First-principles data

crystal, space group, method, result
MgNi4CoO8, P-1, r2SCAN+U, Co quadrupolar coupling constant CQ (absolute value) 162 MHz; highest-frequency Co NQR line 34.6 MHz
Sc3Zr3FeTe2, P-62m, r²SCAN, Zr quadrupolar coupling constant CQ (absolute value) 21.9 MHz; highest-frequency Zr NQR line 6.46 MHz; Vzz at the Fe nucleus 1.40 ×10²¹ V/m²; asymmetry parameter of the electric field gradient at Fe 0.00; Vzz at the Te nucleus -9.34 ×10²¹ V/m²; asymmetry parameter of the electric field gradient at Te 0.00
Eu2H3Cl, P-3m1, r²SCAN, Cl quadrupolar coupling constant CQ (absolute value) 0.367 MHz; highest-frequency Cl NQR line 0.184 MHz
Pd4BiAs2, P4_2/mnm, r²SCAN, As quadrupolar coupling constant CQ (absolute value) 81.9 MHz; highest-frequency As NQR line 41.3 MHz
SrAs2O6, P6_3/mcm, r²SCAN, As quadrupolar coupling constant CQ (absolute value) 7.59 MHz; highest-frequency As NQR line 3.80 MHz; Vzz at the O nucleus -11.0 ×10²¹ V/m²; asymmetry parameter of the electric field gradient at O 0.94; O quadrupolar coupling constant CQ (absolute value) 6.80 MHz; highest-frequency O NQR line 1.82 MHz
Sr2PdPt3Sb4, P-4m2, r²SCAN, Pd quadrupolar coupling constant CQ (absolute value) 2.32 MHz; highest-frequency Pd NQR line 0.697 MHz
Li2MgSiSe4, Pmn21, r²SCAN, Mg quadrupolar coupling constant CQ (absolute value) 1.88 MHz; highest-frequency Mg NQR line 0.556 MHz; Vzz at the Si nucleus 0.153 ×10²¹ V/m²; asymmetry parameter of the electric field gradient at Si 0.56
C35H24Cu2N2O14, P-1, r2SCAN+rVV10, Cu quadrupolar coupling constant CQ (absolute value) 98.7 MHz; highest-frequency Cu NQR line 49.4 MHz
C3H10BaNO9P3, P-1, r2SCAN+rVV10, N quadrupolar coupling constant CQ (absolute value) 0.977 MHz; highest-frequency N NQR line 0.772 MHz
LaCuO3, Pbcm, r²SCAN, Cu quadrupolar coupling constant CQ (absolute value) 51.5 MHz; highest-frequency Cu NQR line 25.8 MHz
HfZr2Ni4Bi2Sb2, I-42m, r²SCAN, Sb quadrupolar coupling constant CQ (absolute value) 87.6 MHz; highest-frequency Sb NQR line 23.4 MHz
ZrNiSiP, P4/nmm, r²SCAN, Ni quadrupolar coupling constant CQ (absolute value) 11.5 MHz; highest-frequency Ni NQR line 5.76 MHz; Vzz at the Si nucleus -4.94 ×10²¹ V/m²; asymmetry parameter of the electric field gradient at Si 0.00; Vzz at the P nucleus 1.61 ×10²¹ V/m²; asymmetry parameter of the electric field gradient at P 0.00
Ba2AgO2Cl, R-3m, r2SCAN+rVV10, Cl quadrupolar coupling constant CQ (absolute value) 0.149 MHz; highest-frequency Cl NQR line 0.074 MHz
BaV2P2, I4/mmm, r²SCAN, V quadrupolar coupling constant CQ (absolute value) 2.37 MHz; highest-frequency V NQR line 0.487 MHz; Vzz at the P nucleus -0.36 ×10²¹ V/m²; asymmetry parameter of the electric field gradient at P 0.98
Cu(CO)(HSO4), P2_1/c, r2SCAN+rVV10, S quadrupolar coupling constant CQ (absolute value) 6.33 MHz; highest-frequency S NQR line 3.25 MHz
Sc4RuPd2In, R-3m, r²SCAN, Pd quadrupolar coupling constant CQ (absolute value) 20.9 MHz; highest-frequency Pd NQR line 6.27 MHz; Vzz at the In nucleus -0.98 ×10²¹ V/m²; asymmetry parameter of the electric field gradient at In 0.00; In quadrupolar coupling constant CQ (absolute value) 18.3 MHz; highest-frequency In NQR line 3.05 MHz
Ti2CuAl, P4/mmm, r²SCAN, Cu quadrupolar coupling constant CQ (absolute value) 21.6 MHz; highest-frequency Cu NQR line 10.8 MHz; Vzz at the Al nucleus -2.16 ×10²¹ V/m²; asymmetry parameter of the electric field gradient at Al 0.00; Al quadrupolar coupling constant CQ (absolute value) 7.66 MHz; highest-frequency Al NQR line 2.30 MHz
ScGaGe, Cmmm, r²SCAN, Ge quadrupolar coupling constant CQ (absolute value) 69.1 MHz; highest-frequency Ge NQR line 11.2 MHz
Ni4B2S6O25, P-3, r2SCAN+U, S quadrupolar coupling constant CQ (absolute value) 3.82 MHz; highest-frequency S NQR line 2.06 MHz
NbNi2Ir, P4/mmm, r²SCAN, Ni quadrupolar coupling constant CQ (absolute value) 10.3 MHz; highest-frequency Ni NQR line 5.67 MHz
ScPtGaSi, C2/m, r²SCAN, Ga quadrupolar coupling constant CQ (absolute value) 10.4 MHz; highest-frequency Ga NQR line 5.19 MHz; Vzz at the Si nucleus 1.61 ×10²¹ V/m²; asymmetry parameter of the electric field gradient at Si 0.72
TiTaRhAu, P4mm, r²SCAN, Ta quadrupolar coupling constant CQ (absolute value) 739 MHz; highest-frequency Ta NQR line 158 MHz; Vzz at the Rh nucleus -13.0 ×10²¹ V/m²; asymmetry parameter of the electric field gradient at Rh 0.00
NbFeRuZn, I-4m2, r²SCAN, Zn quadrupolar coupling constant CQ (absolute value) 0.261 MHz; highest-frequency Zn NQR line 0.078 MHz
La2Ir4Sb3As, P-4m2, r²SCAN, As quadrupolar coupling constant CQ (absolute value) 43.1 MHz; highest-frequency As NQR line 21.6 MHz